Simulation summary

PBE run on AgCuMn2As2 [Pm], +1.5% uniaxial strain along [100] finished: lattice constant a = 7.261 Å, lattice constant b = 3.611 Å, lattice constant c = 7.890 Å, density = 7.374 g/cm³, mean distance to the nearest neighbour = 2.498 Å, shortest distance from As to its first shell of neighbours = 2.410 Å
PBEsol run on LiVF3 [No. 148], +1% biaxial strain parallel to (0001) finished: lattice constant a = 4.877 Å, lattice constant c = 14.95 Å, density = 3.718 g/cm³, mean distance to the nearest neighbour = 1.937 Å, shortest distance from Li to its first shell of neighbours = 1.907 Å, longest distance from Li to its first shell of neighbours = 2.136 Å